Calculated properties

compound  space group  case  functional  remark  result
a-Ga-Zn-O (cation ratio Ga:Zn = 5:1)  -  Ga atom (with a share of the trapped electrons; neighbours O at 1.90, 1.95 and 2.02 Å; nearest metal Ga at 2.48 Å; 2.84 Å from the defect) at interstitial H (charge -1; as a hydroxyl; nearest metals Ga at 2.5 Å, Ga at 2.6 Å, Ga at 2.6 Å, Ga at 2.7 Å and Ga at 2.8 Å)  r2SCAN meta-GGA  such values missed their lab check; a learned potential made the glass; metals trap two of the electrons, and in HSE06 such forms are almost never as stable as charge +1  ⁷¹Ga QCC (C_Q) -35.5 MHz; electric-field-gradient (EFG) asymmetry η 0.56
amorphous In-Ga-Zn oxide (In:Ga:Zn = 2:2:1)  -  13 O atoms (those within 4 Å of the defect) at interstitial H (charge -1; as H on metal; nearest metals Zn at 1.6 Å, In at 1.9 Å, In at 3.0 Å, Zn at 3.3 Å and Zn at 3.3 Å)  r2SCAN meta-GGA  not checked against measurements; a learned potential made the glass; usually not the lowest form at this charge; includes a lasting rearrangement of the glass; without the cell's charged background, about 0.2 eV higher per unit of positive charge  mean initial-state chemical shift in O 1s binding energy with respect to the same sites in the defect-free host -0.01 eV
hydroxylated monoclinic ZrO₂ (-111) surface with a bridging OH density of 4.5 nm⁻²  -  reaction O-H* + Ru(tmm)(CO)3 → O-Ru(CO)3(tmm·H)* (Ru(tmm)(CO)3 = tricarbonyl(trimethylenemethane)ruthenium) at a full inhibitor layer of aniline (bound by aniline + OH* → C6H6N* + H2O; 2.3 per nm²), less one molecule per cell,, 1.33 nm² periodic slab, gas held at 10 Pa  transition-state theory on optB88-vdW//r2SCAN+rVV10  not checked against measurements; other bonds change too; the product can fall back, so it assumes a further step that takes 1 s; with estimated vibrations  log10(net TOF / s⁻¹) at 150 °C, without competing reactions -9.9; log10(net TOF / s⁻¹) at 250 °C, without competing reactions -10.3; log10(net TOF / s⁻¹) at 350 °C, without competing reactions -10.8
polar orthorhombic (Pca21) ZrO2 with Sr on 3.12% of the cation sites and compensating vacancies on 1.56% of the O sites  -  stress-free, one quasi-random Zr31SrO63 cell, single domain, axis 1 the long one and 3 along the polarization as counted from fluorite  r2SCAN+rVV10  -  frozen-ion piezoelectric stress coefficient e33 0.61 C m⁻²; relaxed-ion minus clamped-ion piezoelectric constant e33 -2.21 C m⁻²; clamped-ion elastic stiffness constant c33 411 GPa
tetragonal germania  -  C_Ge  r2SCAN with HSE06 band edges + a polaron self-interaction correction  such peaks were too low in GaN  luminescence peak if a centre of charge +1 captures an electron radiatively 1.60 eV
amorphous InGaZnO4 of low density (4.75 g/cm³)  -  O atom (bonded to 2 In and 1 Zn at 1.94 to 2.10 Å), defect-free, quenched sample 7  r2SCAN with semicore states  such values missed their lab check; a learned potential made the glass  ¹⁷O C_Q 4.23 MHz
gas-phase reaction ReO3(OiPr) → ReO3(OH) + propene  -  -  transition-state theory on ωB97M-V//PBE0-D3(BJ)  not checked against measurements  log10 k_uni (s⁻¹) in the high-pressure limit at 200 °C -6.3; log10 k_uni (s⁻¹) in the high-pressure limit at 300 °C -2.8; log10 k_uni (s⁻¹) in the high-pressure limit at 400 °C -0.3
Zn/Hf co-substituted wurtzite GaN with cation-site fractions of 4.17% Zn and 4.17% Hf  -  no applied stress, one SQS realization with cell contents Ga₄₄Zn₂Hf₂N₄₈  r2SCAN meta-GGA  the same calculation in r2SCAN+rVV10 missed its lab check  optical dielectric constant normal to the c-axis 5.49; high-frequency relative permittivity ε_∞ along c 5.68
interstitial H near the Si₃N₄/Al₀.₂₅Ga₀.₇₅N interfaces on both polar faces  -  1.2 Å into the Al0.25Ga0.75N from interface 1, the metal face, (0001), of Al0.25Ga0.75N against Si3N4, bonded to 1 N at charge +1, bonded to 2 Al + 1 Ga at charge -1  HSE06 hybrid DFT  one site in one model; the H stays a proton, with its electrons on the stack's own atoms  total spin magnetization in charge state 0 1 μB; distance from the H atom to its nearest bonded neighbor, N, in the 0 charge state 1.01 Å; q_IAO(H), charge state 0 0.26 e; largest Hirshfeld atomic magnetic moment, on Ga, in charge state 0 0.20 μB
CN/t-WSi₂(112), Si-terminated surface  -  1.24 nm² surface supercell  r2SCAN+rVV10//rev-vdW-DF2  not checked against measurements; the surface itself rearranges; may be far too high, as forms that rebuild the surface were set aside  Ē_f per adsorbate (θ = 11.3 nm⁻², zero of energy: CH₄(g), NH₃(g), H₂(g)) 3.05 eV; Ē_f per adsorbate (θ = 12.9 nm⁻², zero of energy: CH₄(g), NH₃(g), H₂(g)) 3.06 eV
aq. reaction producing AsH₃ + GaF(OH)₂(H₂O) from HF + Ga(OH)₂(AsH₂)(H₂O)  -  1 mol dm⁻³ in pure water, undissociated forms, no explicit solvent  ωB97M-V/C-PCM//B3LYP-D4  checked against only a few measurements  free energy of reaction ΔG_r (T = 25 °C) -43.2 kJ/mol
2H-MoSe2  P63/mmc  F on Se's site  r2SCAN+rVV10 with HSE06 band edges  this method missed its lab check  highest thermodynamically stable charge state 1 e
fourth transition state in the aqueous cleavage of the Si-N bond of Si(SiH3)(NH2)2-NHSiH3 (a cluster model of silicon-rich nitride) by HF2⁻  -  3 further explicit waters, etchant at 1 mol/L, associative path; at this point: H transfer  ωB97M-V/SMD//B3LYP-D4  -  Wiberg bond order between the central Si and the leaving N 0.37; partial charge on the central Si from IAO population analysis 1.51 e; charge of the departing N atom in the intrinsic atomic orbital basis -0.94 e
Br substitutional at the Te site of freestanding single-layer GaTe  -  -  r2SCAN+rVV10  not checked against measurements  ΔH_f for q = 0 with solid Br and solid Te as reservoirs 0.77 eV
a-In-Ga-O (cation ratio In:Ga = 3:1)  -  In atom (bonded to 5 O; 3.82 Å from the defect) at interstitial H (charge -1; as H on metal; nearest metals Ga at 1.7 Å, In at 1.7 Å, Ga at 2.6 Å, In at 2.9 Å and In at 3.4 Å)  LAK on r2SCAN geometries  such values missed their lab check, which had only other elements; a learned potential made the glass; usually not the lowest form at this charge; includes a lasting rearrangement of the glass  QCC C_Q for In-115 323 MHz
4H-silicon carbide  P6₃mc  Oᵢ-Cᵢ associate, 4H polytype, charge +1, spin 1/2, about Cs symmetry, nucleus: O with 1 C at 1.46 Å and 2 Si at 1.67 to 1.74 Å, part of the defect, 2.18 Å from the atom with the most spin  r2SCAN on HSE06 geometries  in a test radical the isotropic part was over 25% off the all-electron value  isotropic ¹⁷O HFCC 2.87 MHz; ¹⁷O anisotropic HFCC A_aniso (A∥ = A_iso + 2A_aniso) -0.36 MHz
aqueous reaction of H₃PO₄ with Si(OH)₃–N(SiH₃)₂ (a molecular model of silicon nitride) to cleave the Si–N linkage  -  explicit solvation by 3 further H2O, 1 mol dm⁻³ etchant, by an associative mechanism  r2SCAN-D4/SMD//B3LYP-D4  this method missed its lab check  Gibbs free energy of the reactant complex relative to the separated reactants at 25 °C 19.8 kJ/mol; free energy of the Si–O bond-forming transition state TS1 relative to the isolated reactants at 25 °C 68.4 kJ/mol; Gibbs energy of the addition intermediate at 25 °C measured from the isolated reactants 30.0 kJ/mol; free energy of the second transition state (Si–N bond breaking) relative to the isolated reactants at 25 °C 29.7 kJ/mol; free energy of the product complex with respect to the isolated reactants at 25 °C -10.3 kJ/mol
the Σ75 (7-51)[11-2] symmetric tilt grain boundary in fcc Cu  -  -  LAK + Landauer transport  the same calculation in r2SCAN missed its lab check  resistance-area product 0.0923 fΩ m²; mean reflection coefficient for electrons 9.68 %; area-normalized Landauer conductance 1.049 ×10¹⁵ S/m²
the reaction C2H6* → C2H5* + H* on Rh(211)  -  -  harmonic transition-state theory on r2SCAN+rVV10//rev-vdW-DF2  the same calculation in rev-vdW-DF2 missed its lab check on barriers; the slab's lower magnetic state isn't used  log10(k_1/s⁻¹), forward step, T = 200 °C 8.5; log10(k_1/s⁻¹), forward step, T = 300 °C 9.1; log10(k_1/s⁻¹), forward step, T = 400 °C 9.6; 300 °C reverse rate constant per site at unit coverages, log10(k/s⁻¹) 5.6; log10 γ at 300 °C, γ = reaction probability per gas-surface collision -0.7
cubic diamond (carbon)  -  Hᵢ-S_C associate, charge +1, atom: S with 1 H at 1.28 Å and 4 C at 1.71 to 1.80 Å, part of the defect  r2SCAN ΔSCF  such values missed their lab check, which had only other elements  S 2p BE shift referenced to the sulfur-on-carbon defect with charge +2 -2.50 eV; initial-state S 2p binding-energy shift with respect to the S_C defect with charge +2 -2.58 eV; S 2p XPS shift due to final-state effects (referenced to sulfur substituting for carbon in the +2 charge state) 0.08 eV
amorphous In-Ga-Zn-O (In:Ga:Zn = 1:2:1)  -  Ga atom (bonded to 4 O; 4.00 Å from the defect) at an O vacancy (charge 0; the missing O was bonded to 3 Ga; nearest metals Ga at 1.5 Å, Ga at 1.7 Å, Ga at 2.6 Å, Ga at 3.4 Å and Zn at 3.4 Å)  r2SCAN meta-GGA  not checked against measurements; a learned potential made the glass; with the core hole its sign may differ  ΔE_B(Ga 1s, initial state) with respect to the pristine-film Ga average -0.37 eV; initial-state Ga 1s core-level binding energy shift relative to the same atom in the defect-free structure -0.09 eV
Σ17 (530)[001] symmetric tilt grain boundary in CsCl-type NiAl  -  -  r2SCAN meta-GGA  -  shortest aluminum-aluminum distance 2.60 Å; smallest distance between an aluminum atom and any nickel atom 2.35 Å; shortest nickel-nickel distance 2.38 Å
amorphous In-Ga-Zn-O (In:Ga:Zn = 3:1:2)  -  O atom (bonded to 1 Ga and 3 Zn; to 1 Ga and 2 Zn without the defect; 3.96 Å from the defect) at an O vacancy (charge +2; the missing O was bonded to 1 In and 3 Zn; nearest metals Zn at 2.2 Å, In at 2.3 Å, Zn at 2.5 Å, Zn at 2.5 Å and Zn at 3.4 Å)  LAK on r2SCAN geometries  such values missed their lab check; a learned potential made the glass  ¹⁷O C_Q 4.92 MHz
c-indium(III) oxide  -  Hᵢ-Fᵢ associate, charge 0, C1 symmetry, local vibrational mode: the 6th highest of 6, mostly of atoms other than the defect's H and F  r2SCAN meta-GGA  its lab check passed, but had no case like this; may lie within the host's longitudinal optical band  wave number within the harmonic approximation 635 cm^-1